formula, symmetry, system, theory, remark, result
Mg3RhAg2, No. 123, "(110) facet, film 11.2 angstroms in thickness", HSE06, doubtful: it includes the strain energy of another functional's geometry, surface energy γ 1.15 J/m2
CaHgO2, No. 194, "(11-20) facet, film 3.6 angstroms in thickness", PBEsol, -, theoretical minimum vertical band gap 2.925 eV